DFT results

AuSbS2 in P3m1 | PET-MAD-S 1.6 (machine-learned potential) | formation energy 0.07 eV atom⁻¹
NdS in Fm-3m | PBE | compression modulus 68 GPa
NaZnAs in P4/nmm, constrained to the NaZnSb lattice | PBEsol (remark: doubtful: the gap is so narrow that the bands may be crossed or inverted) | calculated lowest direct bandgap 0.031 eV
HfTi3O8 in C222, -1% biaxial strain in the (001) plane | PBEsol | unit-cell edge length a 5.343 angstrom | lattice constant b 9.742 angstrom | unit-cell edge length c 5.466 angstrom | ρ 5.254 g/cm³ | avg. NN distance r_NN 1.935 angstrom | minimum first-shell distance around Ti 1.909 angstrom
MoAl in Cmmm | rev-vdW-DF2 | average volume per atom 15.3 Å^3/atom
SnGeO4 in P-421m | PBEsol | compression modulus 205 GPa
PdNi7Ge7Si in Pm, (001) biaxial strain, ε = -1.6% | PBEsol | near-Fermi-level density of states (DOS, window half-width ≈ 0.4 eV) 0.360 states/eV per atom
Ni3Au3Sn2 in R-3m, +1.5% biaxial strain in the (11-20) plane, other dimensions held | PBEsol | near-Fermi-level density of states (DOS, window half-width ≈ 0.2 eV) 0.480 states/eV per atom | strain energy E_s 5.818 meV per atom | ⟨σ_∥⟩ (tension positive) 3.699 GPa
Cd5HgS3Se3 in P3m1 | Stillinger-Weber (force field) | average volume per atom 26.3 Å^3/atom
CoCu2Al3 in P4/mmm | PBE | near-Fermi-level density of states (DOS, window half-width ≈ 0.2 eV) 0.316 states/eV per atom | spin polarisation near the Fermi level -14.92 % | maximum local spin moment 0.519 μB
Co2PdPtCu4 in P4mm, (001) biaxial strain, ε = -0.75% | PBE | near-Fermi-level density of states (DOS, window half-width ≈ 0.2 eV) 0.741 states/eV per atom | spin polarisation near the Fermi level -50.33 % | maximum local spin moment 1.766 μB | strain energy E_s 0.754 meV per atom | ⟨σ_∥⟩ (tension positive) -1.191 GPa
Al2SeS, sheet, constrained to the Ga2SeS lattice | CHGNet 0.3.0 (machine-learned potential) | minimum optical phonon frequency ω_min at the Γ point (imaginary modes negative) 45.58 1/cm
ZrCrN2 in P-6m2 | WC (remark: not the ground state) | formation energy -1.26 eV atom⁻¹
La8Te in P-62m, (11-20) biaxial strain, ε = +1.5% | PBEsol | near-Fermi-level density of states (DOS, window half-width ≈ 0.2 eV) 1.522 states/eV per atom | strain energy E_s 2.310 meV per atom | ⟨σ_∥⟩ (tension positive) 0.722 GPa
PtCoOSe in R3m | vdW-DF-C09 (remark: without LO-TO splitting) | top zone-centre optical mode 618 1/cm
HfAu3 in R-3m | r2SCAN | average volume per atom 18.4 Å^3/atom